First-principles data

compound; symmetry; system; theory; remark; result
tetragonal InLiO; P4/mmm; substitutional cobalt impurity at the lithium site, 25% Co-doped; DFT (r2SCAN); doubtful; "density of states within about 0.4 eV of the Fermi level 0.315 states/eV per atom; spin polarisation near the Fermi level -49.72 %"
orthorhombic GeSi3C3Sn; Pmm2; neutral vacant carbon site (3-fold site), simulation box of 32 atoms; DFT (PBE); -; density of states within about 0.4 eV of the Fermi level 0.174 states/eV per atom
orthorhombic WGeSi; Amm2; neutral vacant germanium site (next to 2 Ge, 3 Si and 5 W), simulation box of 24 atoms; DFT (PBE); -; density of states within about 0.4 eV of the Fermi level 0.347 states/eV per atom
rhombohedral MoSiC2; R3m; substitutional gallium impurity at the silicon site, substituted fraction x = 1/7; DFT (PBEsol); -; density of states within about 0.4 eV of the Fermi level 0.429 states/eV per atom
fluorite-type CoSi2; -; -; DFT (PBE); -; density of states within about 0.4 eV of the Fermi level 0.365 states/eV per atom
rhombohedral InSnPBr; R3m; -; DFT (PBEsol); -; density of states within about 0.4 eV of the Fermi level 0.376 states/eV per atom
monoclinic Si4CGe3; Cm; neutral vacant silicon site (site 1 of 4), simulation box of 32 atoms; DFT-LDA; doubtful: it relaxed to a cell whose proportions differ from the given one's by over 8%; density of states within about 0.4 eV of the Fermi level 0.197 states/eV per atom
tetragonal PdNiGe; P4/nmm; substitutional cobalt impurity at the nickel site, 12.5% Co-doped; optB88-vdW; -; density of states within about 0.4 eV of the Fermi level 0.234 states/eV per atom